formula  space group  system  theory  result
Co₃Ru₄(11-20) slab  R-3m  5.2 Å film  r²SCAN  near-Fermi-level density of states (DOS, window half-width ≈ 0.2 eV) 1.128 states/eV per atom; spin polarization near the Fermi level -5.42 %; maximum site-projected spin moment 1.950 μ_B
NbAl12  Im-3  (001) surface, 3.8 Å film  optB88-vdW  near-Fermi-level density of states (DOS, window half-width ≈ 0.2 eV) 0.677 states/eV per atom
Co₂MoTa₃  Fmm2  -  r²SCAN  near-Fermi-level density of states (DOS, window half-width ≈ 0.2 eV) 0.819 states/eV per atom
hcp Pb  P63/mmc  (0001) surface, 14.6 Å film  r²SCAN  near-Fermi-level density of states (DOS, window half-width ≈ 0.2 eV) 0.630 states/eV per atom
Pd  Fm-3m  -  LDA+SOC  near-Fermi-level density of states (DOS, window half-width ≈ 0.2 eV) 2.053 states/eV per atom; ⟨vF⟩ 2.952 10⁵ m/s
NbHf₃N₄  C2/m  -  GGA-PBE  near-Fermi-level density of states (DOS, window half-width ≈ 0.2 eV) 0.329 states/eV per atom
CaPd2As2  I4/mmm  -  GGA-PBEsol  near-Fermi-level density of states (DOS, window half-width ≈ 0.2 eV) 0.366 states/eV per atom
RhTi(11-20) slab  R-3m  8.8 Å film  AM05  near-Fermi-level density of states (DOS, window half-width ≈ 0.2 eV) 1.086 states/eV per atom
ruthenium metal (Ru)  -  -  LDA (VWN)  near-Fermi-level density of states (DOS, window half-width ≈ 0.2 eV) 0.791 states/eV per atom
ε-TiH2  I4/mmm  -  LDA (VWN)  near-Fermi-level density of states (DOS, window half-width ≈ 0.2 eV) 0.431 states/eV per atom
strontium subnitride (Sr₂N)  R-3m  (11-20) surface, 9.5 Å film  GGA-PBEsol  near-Fermi-level density of states (DOS, window half-width ≈ 0.2 eV) 0.398 states/eV per atom
Ru₂NbTi  P4/mmm  -  AM05  near-Fermi-level density of states (DOS, window half-width ≈ 0.2 eV) 0.748 states/eV per atom; ⟨vF⟩ 3.558 10⁵ m/s